Simulation summary

We ran r2SCAN on HSE06 geometries on Be on Si's site next to P on C's site in 4H-SiC (P63mc) (4H polytype, charge 0, spin 1/2, on the hexagonal site of Si and the quasi-cubic site of C, about C1 symmetry) and found that its net spin on all the Be atoms is 0.05 electrons, its net spin on all the C atoms is 0.65 electrons, its net spin on all the P atoms is 0.22 electrons and its net spin on all the Si atoms is 0.08 electrons.